Simulation summary

r2SCAN run on amorphous multicomponent oxide with In, Ga and Zn cations in a mole ratio of 1:4:1, Ga atom (bonded to 5 O; to 4 O without the defect; 1.83 Å from the defect) at an O vacancy (charge +2; the missing O was bonded to 3 Ga; nearest metals Ga at 1.8 Å, Ga at 2.1 Å, Ga at 2.3 Å, In at 2.8 Å and Ga at 3.3 Å) (remark: not checked against measurements; a learned potential made the glass; includes a lasting rearrangement of the glass; without the cell's charged background, about 0.2 eV higher per unit of positive charge; with the core hole its sign may differ) finished: initial-state Ga 1s core-level binding energy shift relative to the Ga average in the defect-free film = 0.14 eV, initial-state Ga 1s core-level binding energy shift relative to the same atom in the defect-free structure = 0.18 eV
r²SCAN+rVV10 run on Cu2O(100) with 5.6 bridging OH per nm² (a model of copper's native oxide), reaction HfI4 → HfI3* + I* (with one of the surface's OH pulled off it and onto the Hf in the product's settled form), 1.43 nm² cell (remark: not checked against measurements) finished: ΔE_rxn (separated reactants → adsorbed products, surface annealed) = -2.87 eV
transition-state theory on ωB97M-V//r²SCAN+rVV10 run on Si(100)-(2×1), with one H on each dimer atom, reaction Si-H* + BuPO3H2 → Si-O2P(OH)Bu* + H2 (BuPO3H2 = butylphosphonic acid), 1.18 nm² cell, gas at 10 Pa (remark: not checked against measurements) finished: 250 °C desorption rate constant of the gaseous product, as log10(k/s⁻¹) = 12.6
optB88-vdW//rev-vdW-DF2 run on the reaction N2H4* → 2 NH2* on Mo(110) precovered with 1.1 PhEt per nm², 1.75 nm² cell, PhEt: ethylbenzene (remark: the same calculation in rev-vdW-DF2 missed its lab check on clean surfaces' barriers) finished: activation barrier relative to the adsorbed reactant = 0.25 eV, Ea,rev (from separately adsorbed products) = 3.02 eV
r2SCAN run on diamond (C), native C interstitial next to the H interstitial, most favourable atomic arrangement for each defect charge finished: P_min (q = 0), lowest principal value of the elastic dipole tensor Pij (P > 0 for expansion) = 22.0 eV, intermediate principal elastic dipole component, charge 0 (sign convention: positive = expansive) = 22.0 eV, highest principal component of the elastic dipole tensor, P_max (charge state 0, positive for expansion of the host) = 65.6 eV
r2SCAN run on near-interface regular oxygen atom, a-HfO2 on a-In2O3, 2.4 Å into the amorphous In2O3 from interface 1, total charge +1, reaction: O-H → H on another O, sought towards the channel's middle (remark: one path at one site in one model; only H's modes are counted; not checked against measurements) finished: zero-point energy contribution to the forward reaction barrier for hydrogen (¹H) = -0.147 eV, ZPE correction to Ea,fwd with D in place of H = -0.104 eV, zero-point correction to the reverse barrier with hydrogen = -0.141 eV, ΔZPE‡_rev (D) = -0.100 eV, reaction ZPE change, products minus reactants, with ¹H = -0.006 eV, ZPE(final state) − ZPE(initial state), D isotope = -0.004 eV
HSE06 on r²SCAN geometries run on amorphous multicomponent oxide with In, Ga and Zn cations in a mole ratio of 1:3:2, O atom (bonded to 2 Ga and 1 Zn; 3.31 Å from the defect) at an O vacancy holding one H (charge -1; as H on metal; the missing O was bonded to 1 In, 1 Ga and 1 Zn; nearest metals Zn at 1.5 Å, Ga at 1.6 Å, In at 2.4 Å, Ga at 3.1 Å and Zn at 3.3 Å) (remark: such values missed their lab check; a learned potential made the glass; the structure isn't a minimum in HSE06; metals trap two of the electrons, and in HSE06 such forms are almost never as stable as charge +1) finished: oxygen-17 quadrupolar coupling C_Q = 5.36 MHz
PBEsol run on polar Pca2₁ phase of ZrO2 with 6.25 cat.% La and 6.25 cat.% Nb, (001) film, 0% biaxial strain, Zr28La2Nb2O64 SQS cell, single domain, axis 1 = long axis, axis 3 ∥ P (fluorite reference) (remark: not checked against measurements) finished: C11 = 328 GPa, C22 = 362 GPa, C33 = 346 GPa, C23 = 126 GPa, C13 = 105 GPa, C12 = 134 GPa
B3LYP-D4/C-PCM with no outer waters run on [In(CH3N5)(OH)2(H2O)3]⁺ in aqueous solution, distorted octahedral, singlet, ligand bound by 1 ring N, protonated at ring N; ligand, in any protonation state: 5-aminotetrazolate finished: In–N(ring) bond length = 2.262 Å, d_min(In–OH) = 2.069 Å, longest In–O(hydroxo) distance = 2.096 Å, minimum In–O(H2O) bond distance = 2.312 Å, max. indium–water bond length r(In–Ow) = 2.319 Å
PBE0-D3(BJ)//ωB97X-D3(BJ) run on capture of a free electron by vapor-phase P(NCO)3 with dissociation to P(NCO)2⁻ + NCO (remark: not checked against measurements) finished: thermodynamic energy threshold E_thr at 0 K = 1.95 eV
r²SCAN-D4//PBE0-D3(BJ) run on gas-phase reaction GaH2(OiPr) → GaH2(OH) + propene (remark: not checked against measurements) finished: single-step enthalpy barrier at 298 K = 235.5 kJ mol⁻¹
rev-vdW-DF2 run on HCO adsorbed on the Al-terminated RuAl(100) surface finished: smallest bond length between C of the adsorbate and Al of the surface = 2.05 Å, smallest bond length between O of the adsorbate and Al of the surface = 1.92 Å, d_C–H of the adsorbed species = 1.10 Å, d_C–O of the adsorbed species = 1.54 Å
r²SCAN+rVV10 run on Al/1H-WS2 free-standing monolayer with one S2 double vacancy, both S atoms of a column removed (one Al atom) (remark: this method missed its lab check) finished: maximum binding energy over all sites, relative to the free atom (positive = bound) = 2.23 eV, energy at the top of the pass-through barrier, relative to the atom far from the sheet = 0.87 eV, most favourable site energy per Al atom relative to bulk Al = 1.50 eV, energy relative to bulk Al at the transition state for passing through = 4.61 eV, energy of the lowest-energy site referenced to the adatom on the pristine sheet = -1.15 eV, ΔETS for passing through the sheet (ref. adatom on pristine sheet) = 1.96 eV
scalar-relativistic PBE0 run on scandium–mercury neutral-atom pair in isolation, lowest-energy state found, with respect to the isolated atoms (remark: not checked against measurements) finished: interatomic potential at 0.3 Å = 9492.2 eV, interatomic potential at 0.35 Å = 6370.6 eV, interatomic potential at 0.4 Å = 4381.6 eV, interatomic potential at 0.45 Å = 3093.7 eV, interatomic potential at 0.5 Å = 2248.4 eV, interatomic potential at 0.6 Å = 1263.6 eV
r2SCAN run on amorphous In-Ga-Zn oxide (In:Ga:Zn = 1:3:6), Ga atom (bonded to 4 O; 2.59 Å from the defect) at interstitial H (charge -1; as H on metal; nearest metals Zn at 1.7 Å, Zn at 1.7 Å, Ga at 2.6 Å, Zn at 2.7 Å and Ga at 3.0 Å) (remark: such values missed their lab check; a learned potential made the glass; usually not the lowest form at this charge) finished: ⁷¹Ga QCC (C_Q) = 19.6 MHz, electric-field-gradient (EFG) asymmetry η = 0.89
HSE06 on r²SCAN+rVV10 geometries run on 180° domain wall on (100) in ferroelectric orthorhombic Pca2_1 HfO2 with Sr substituted for Hf at the wall, no sign change of the tetragonal X2⁻ mode, polar layers in register, net charge -2, defect at fractional position (0, 0, 0) of the nonpolar parent, wall area 51 Å² per defect, wall migration by the shift-inside path (O stays in its cation tetrahedron) (remark: not checked against measurements; the fixed cell favours places midway through a step; depends on the cell's width; uncorrected for its images' field, which can attract the wall) finished: ΔE_barrier for the DW to pass the defect, overall, easier direction = 0.500 eV, overall migration barrier of the domain wall past the defect in the harder direction = 0.507 eV
rev-vdW-DF2//r²SCAN+rVV10 run on Ru(0001) precovered with one monolayer of H in threefold fcc hollows, reaction Ru(EtCp)2 → C14H17Ru* + H* (by C-H scission; Ru(EtCp)2 = bis(ethylcyclopentadienyl)ruthenium), simulation cell cross-section 1.01 nm² (remark: r2SCAN+rVV10 missed its lab check on barriers) finished: activation barrier relative to the adsorbed state = 1.72 eV, transition-state level, with the zero of energy at the separated reactants = 0.88 eV
transition-state theory on r²SCAN+rVV10 run on AlN(10-10) with all top-layer Al and N atoms singly terminated by NH2 and H, respectively, etch step *Al + *NH2 + HF(g) → *Al-F + NH3(g) (HF turning NH2 into NH3), supercell cross-section 0.93 nm² (remark: not checked against measurements; a higher saddle may lie on the way; the saddle covers only a later part of the step) finished: log10 of the reaction rate per free site in s⁻¹ from the gas phase at 1 Torr and 600 °C = 4.4, decadic logarithm of the rate coefficient in s⁻¹ for passage over the barrier from the path's initial configuration at 25 °C = 1.9, decadic logarithm of the rate coefficient in s⁻¹ for passage over the barrier from the path's initial configuration at 250 °C = 6.5, decadic logarithm of the rate coefficient in s⁻¹ for passage over the barrier from the path's initial configuration at 600 °C = 9.0
HSE06 on r²SCAN geometries run on amorphous In-Ga-Zn oxide (In:Ga:Zn = 2:2:1), O atom (bonded to 1 In and 2 Ga at 1.84 to 2.03 Å), defect-free, quenched sample 1 (remark: such values missed their lab check; a learned potential made the glass) finished: oxygen-17 quadrupolar coupling C_Q = 5.28 MHz
r²SCAN+rVV10//rev-vdW-DF2 run on conversion of surface-bound cyclo[CCCH2CH2CHCHCHCH2] to cyclo[CCCH2CH2CCHCHCH2] by O adatoms, with OH* as co-product, on Rh(211) (remark: the same calculation in rev-vdW-DF2 missed its lab check; the slab's lower magnetic state isn't used) finished: E_act vs. separately adsorbed reactants = 1.76 eV
r²SCAN+rVV10 run on HfO2 (polar orthorhombic Pca2₁) doped with Pb on 6.25% of the cation sublattice and charge-balanced by vacancies on 3.12% of O sites, zero stress, single Hf30Pb2O62 SQS, single domain, axis 1 ∥ long axis, axis 3 ∥ P (fluorite reference) (remark: not checked against measurements) finished: C44 = 92 GPa, C55 = 88 GPa, C66 = 115 GPa
r2SCAN run on Σ51 (551)[1-10] symmetric tilt grain boundary in CsCl-type NiAl (remark: may depend on the cell's size) finished: largest interstitial void radius, measured to the nearest nucleus = 2.00 Å
DD-PBE0 on HSE06 geometries run on 4H-SiC, Co interstitial, 4H polytype, charge +1, spin 1, about C3v symmetry, nucleus: C with 4 Si at 1.88 to 1.90 Å, 5.01 Å from the atom with the most spin, mean of 6 alike finished: carbon-13 contact hyperfine coupling = 1.61 MHz, dipolar ¹³C hyperfine coupling constant T (A∥ = a_iso + 2T) = 0.21 MHz, spin-up minus spin-down electron count in the atom's Voronoi cell = 0.003 electrons
r²SCAN-D4//ωB97X-D3(BJ) run on gas-phase dissociative electron attachment e⁻ + CF3COMe → CH3C(O)CF2⁻ + F, parent molecule: 1,1,1-trifluoroacetone (remark: not checked against measurements) finished: thermodynamic energy threshold E_thr at 0 K = 3.32 eV
HSE06 on r²SCAN geometries run on non-crystalline In-Ga oxide of metal composition In:Ga = 1:2, O atom (bonded to 2 In and 1 Ga; 3.49 Å from the defect) at an O vacancy holding one H (charge +1; as H on metal; the missing O was bonded to 1 In and 2 Ga; nearest metals Ga at 1.9 Å, Ga at 2.0 Å, In at 2.3 Å, In at 3.3 Å and Ga at 3.5 Å) (remark: such values missed their lab check; a learned potential made the glass) finished: oxygen-17 quadrupolar coupling C_Q = 5.90 MHz
r²SCAN+rVV10 run on a-HfO2 with a surface OH coverage of 6.7 per nm², reaction [C6H6N]* + Ru(EtCp)2 → EtCp* + [C6H6N]Ru(EtCp) (Ru(EtCp)2 = bis(ethylcyclopentadienyl)ruthenium) at a full inhibitor layer of aniline (bound by aniline + OH* → C6H6N* + H2O; 4.2 per nm²), simulation cell cross-section 1.19 nm² (remark: not checked against measurements; from a constrained structure, not a true saddle; one patch of a glass that a learned potential made) finished: transition-state level, with the zero of energy at the separated reactants = 5.01 eV, activation barrier relative to the adsorbed state = 5.79 eV
PW6B95-D3(BJ)//ωB97X-D3(BJ) run on post-reaction complex of the ligand exchange MoI4 + Al(CH3)3 → Mo(CH3)I3 + Al(CH3)2I in the gas phase, triplet state (remark: not checked against measurements) finished: enthalpy relative to the separated reactants at 298 K = -100.8 kJ mol⁻¹
r²SCAN+rVV10 on rescaled rev-vdW-DF2 geometries run on Hf in place of one Pd atom in the top plane of the Pd(111) surface (remark: the same calculation in rev-vdW-DF2 missed its lab check on pure metals) finished: ΔE_sub (Hf from Hf(s), Pd to Pd(s)) = -3.72 eV, segregation energy relative to the equivalent site 4.5 Å below the surface (negative if this site is favored) = 0.64 eV
r²SCAN + T-matrix and Boltzmann transport run on BN in F-43m, #216, Mg-on-B substitution, defect conc. 1E20/cm3, q = +1, 2 unpaired e⁻, excl. free-carrier scattering (remark: this method missed its lab check on dopants that give free carriers; the defect's scattering is probably a little low; leaves out scattering by the defect's spin or reorientation; rough, as its spin state depends on the k-points; sensitive to a small gap between the defect's levels) finished: lattice thermal conductivity at 300 K with defect scattering from force-constant changes only = 377 W/m·K
r²SCAN on r²SCAN+rVV10 geometries run on amorphous Al2O3 with 7.2 OH per nm², N atom (in C6H19AlN3; bonded to 2 C and Al, and to Al of the surface) of reacted Al(NMe2)3 (turned into C6H19AlN3 (with H from the slab, on Al and O)), coverage 0.90 per nm² (remark: one small patch, and a learned potential made the glass; the surface is metastable, as it has a lower form; other products may be lower) finished: ground-state Bader charge of N = -1.53 e, N Bader charge (core-hole state, incl. hole charge) = -1.32 e, Bader electrons gained by the adsorbate upon core-hole creation (overestimates the charge transfer) = 0.12
ωB97M-V//ωB97X-D3(BJ) run on addition reaction WOCl4 + BH3 → WH(BH2O)Cl4 in the gas phase finished: Eckart tunneling coefficient of the highest-lying transition state at 100 °C = 1, Eckart tunneling coefficient of the highest-lying transition state at 200 °C = 1, Eckart tunneling coefficient of the highest-lying transition state at 300 °C = 1, Eckart tunneling coefficient of the highest-lying transition state at 400 °C = 1
RPBE//r²SCAN+rVV10 run on MgCl2 bulk phase in R-3m, etch reaction MgCl2(s) + 2 CH3OH(g) → Mg(OCH3)2(g) + 2 HCl(g) (remark: only r2SCAN+rVV10 has a lab check's verdict) finished: overall reaction energy per atom removed = 3.31 eV